4H-SiC (P63mc), Ge on Si's site next to O on C's site, 4H polytype, charge +1, spin 1/2, on the hexagonal site of C and the quasi-cubic site of Si, about Cs symmetry by PBEsol on HSE06 geometries → total spin population on the C atoms 0.26 electrons, total spin population on the Ge atoms 0.36 electrons, total spin population on the O atoms 0.11 electrons, total spin population on the Si atoms 0.27 electrons
cubic diamond (carbon), Ni_C, q = -1, S = 3/2, approximately Td symmetry by PBEsol on HSE06 geometries → total spin population on the C atoms 1.78 electrons, total spin population on the Ni atoms 1.22 electrons